First-principles data

formula, symmetry, case, functional, result, expt.
1T-HfSe2, P-3m1, -0.5% biaxial strain in the (0001) plane, CHGNet 0.3.0+D3(BJ) (machine-learned potential), lowest zone-centre optic mode frequency (negative when imaginary) 86.02 cm^-1, -
Ca3CTe, "Pm-3m, #221", -, RPBE, lowest zone-centre optic mode frequency (negative when imaginary) 59.67 cm^-1, -
ordered Hf0.5Zr0.5N, "P4/mmm, #123", -, PET-OMat-S (machine-learned potential), lowest zone-centre optic mode frequency (negative when imaginary) 169.4 cm^-1, -
Ag5PdSn2, "Pmm2, #25", -, MACE-MPA-0 (machine-learned potential), lowest zone-centre optic mode frequency (negative when imaginary) 39.41 cm^-1, -
hexagonal La2O3, P-3m1, -1% biaxial strain in the (0001) plane, DFT-PBEsol, lowest zone-centre optic mode frequency (negative when imaginary) 103.9 cm^-1; average high-frequency dielectric constant 4.860, unstrained La2O3 (P-3m1): electronic permittivity 4 (from refractive index squared)
B2NP, R3m, +0.8% uniaxial strain along [0001], GFN1-xTB (tight binding), lowest zone-centre optic mode frequency (negative when imaginary) 282.9 cm^-1, -
ordered Zr0.5Ti0.5Ge2O6, "C2, #5", -, MACE-MPA-0 (machine-learned potential), lowest zone-centre optic mode frequency (negative when imaginary) 63.36 cm^-1, -
YGaAl4N6, "Cm, #8", -, PET-OMAD-S+D3(BJ) (machine-learned potential), lowest zone-centre optic mode frequency (negative when imaginary) 106.8 cm^-1, -